DFT results

| Formula | Symmetry | Method | Calculated band gap Eg [eV] |
|---|---|---|---|
| Cs2 Na12 S7 | P-3, No. 147 | HSE06 | 2.84 |